optB88-vdW//r2SCAN+rVV10 predicts that (1-ethyl-1,4-cyclohexadiene)(ethylbenzene)ruthenium adsorbed on a full inhibitor layer of butanethiol (bound by BuSH → C4H9S* + ½ H2; 6.1 per nm²) on clean (111) surface of copper (1.48 nm² periodic slab model) (remark: not checked against measurements) has a molecular adsorption energy, E(surface + molecule) − E(surface) − E(molecule) of -0.85 eV.
r2SCAN+rVV10 predicts that bis(ethylcyclopentadienyl)ruthenium adsorbed on a full inhibitor layer of ethanethiol (bound by EtSH → C2H5S* + ½ H2; 5.0 per nm²), less one molecule per cell, on bare TiN(100) slab (1.78 nm² periodic slab model) (remark: not checked against measurements) has a molecular adsorption energy, E(surface + molecule) − E(surface) − E(molecule) of -0.97 eV.
ωB97M-V//r2SCAN+rVV10 predicts that bis(ethylbenzene)molybdenum adsorbed on bare amorphous HfO2 (1.19 nm² cell) (remark: not checked against measurements; crowded by its periodic images; one patch of a glass that a learned potential made) has a molecular adsorption energy, E(surface + molecule) − E(surface) − E(molecule) of -1.72 eV.
rev-vdW-DF2//r2SCAN+rVV10 predicts that Mo(CO)6 adsorbed on a full inhibitor layer of aniline (bound by aniline → C6H6N* + ½ H2; 2.7 per nm²) on clean (110) surface of tungsten (1.48 nm² periodic slab model) (remark: not checked against measurements) has a molecular adsorption energy, E(surface + molecule) − E(surface) − E(molecule) of -0.50 eV.
optB88-vdW//r2SCAN+rVV10 gives dicobalt hexacarbonyl tert-butylacetylene adsorbed on a full inhibitor layer of (dimethylamino)trimethylsilane (bound by SiMe3(NMe2) + H* → SiC3H9* + C2H7N; 2.8 per nm²) on amorphous SiO2 with 4.1 OH per nm² (1.45 nm² cell) (remark: not checked against measurements; one patch of a glass that a learned potential made; the slab has a lower form) a molecular adsorption energy, E(surface + molecule) − E(surface) − E(molecule) of -0.91 eV.